{"compound": "Cu", "space_group": "Fm-3m", "system": "solute Co on the (111) surface, unreconstructed, with the B step (close-packed, with a triangular microfacet), on the vicinal (332) surface with terraces 11.7 Å wide, one Co per 7.6 Å of step", "method": "LDA on rescaled PBEsol geometries", "remark": "the same calculation in r2SCAN+rVV10 missed its lab check", "energetic preference for the best step site over the best terrace site (positive for accumulation at steps) [eV]": 0.26, "change in step energy per unit length on moving Co from the terrace to the step [meV/Å]": -34, "log₁₀(θ_step/θ_terrace) for the most favorable step and terrace sites in the dilute Boltzmann limit at 25 °C": 4.3, "log₁₀(θ_step/θ_terrace) for the most favorable step and terrace sites in the dilute Boltzmann limit at 200 °C": 2.7, "log₁₀(θ_step/θ_terrace) for the most favorable step and terrace sites in the dilute Boltzmann limit at 400 °C": 1.9}